First-principles data

| Compound | Symmetry | Case | Functional | Mean atomic volume [A^3/atom] |
|---|---|---|---|---|
| PdAuAg₆ | P4/mmm | - | r2SCAN meta-GGA | 17.0 |
| RuCuAl₄ | P4/nmm | -1% biaxial strain in the (001) plane | GGA-PBE | 16.4 |
| Sc₅PtSb₃ | P6₃/mcm | - | MACE-MPA-0 (machine-learned potential) | 21.7 |
| ZrPt₂Si₃ | Pmc2₁ | - | DFT-LDA | 15.8 |